- Zn3S2Te (space group I-4m2, no. 119), -1.5% (001) biaxial strain: r²SCAN (remark: without LO-TO splitting) ω_max(Γ) 314 cm-1
- fcc Ta: SCAN density of electronic states g(E) within roughly 0.2 eV on either side of the Fermi level 1.128 states/eV per atom, mean magnitude of the group velocity on the Fermi surface 6.051 10⁵ m/s
- Tl3Br2I (space group P-6m2, no. 187): HSE06@PBE calculated smallest direct gap 2.195 eV
- CaLaAuSi3 (space group Amm2), -0.75% biaxial strain in the (001) plane: CHGNet 0.3.0 (machine-learned potential) volume 21.9 Å^3/atom
- MoGe2 (space group Pnma), +1.2% uniaxial strain along [100]: GGA-PBEsol density of electronic states g(E) within roughly 0.4 eV on either side of the Fermi level 0.153 states/eV per atom, strain energy 1.743 meV atom⁻¹, stress along the uniaxial loading direction (positive for tension) 3.014 GPa
- ScBN2 (space group Pmm2, no. 25), in the GaBN2 lattice: r²SCAN+rVV10 density of electronic states g(E) within roughly 0.2 eV on either side of the Fermi level 0.117 states/eV per atom
- Y2FeAlO6 (space group Fm-3m, no. 225): PET-OMat-S (machine-learned potential) lowest optical phonon frequency at Γ (imaginary shown as negative) -303.4 cm-1
- rhombohedral Sb, +1% (0001) biaxial strain: CHGNet 0.3.0 (machine-learned potential) strain energy -0.380 meV atom⁻¹, ⟨σ∥⟩ (tension positive) 0.285 GPa
- Cu3Sn (space group Fm-3m), on the lattice of Ni3Sn: GGA-PBEsol mean NN distance 2.531 Å, average of the 8 shortest interatomic distances from the Cu site 2.531 Å
- MnZnO2 (space group Pmc21, no. 26): WC magnetization M 1.24 μ_B/atom
- Zr2SnPtSe8, sheet: HSE06@PBE E_vac − E_VBM 5.81 eV
- BaSrCu2O4 (space group Amm2, no. 38), uniaxially strained by +0.8% along [100]: GGA-PBE density of electronic states g(E) within roughly 0.2 eV on either side of the Fermi level 0.183 states/eV per atom, strain energy 0.241 meV atom⁻¹, stress along the uniaxial loading direction (positive for tension) 1.042 GPa